Computed values

At the HSE06+D3 level, C$_{2}$H$_{6}$Zn (P2$_{1}$/c, #14) (under 2 GPa) shows a calculated band gap of 5.5 eV.

At the DFT-PBEsol level, Bi$_{2}$Ni$_{2}$SrBa$_{3}$O$_{12}$ (P-4m2, #115) shows a calculated band gap of 0.0 eV.

According to HSE06+D3(BJ), HfPtS4 (P1) (at 6 GPa) has a calculated band gap of 1.2 eV.

At the DFT-r2SCAN level, Ga$_{6}$NP$_{5}$ (P3m1, #156) (-0.5% biaxial strain parallel to (0001)) shows a calculated band gap of 0.0 eV.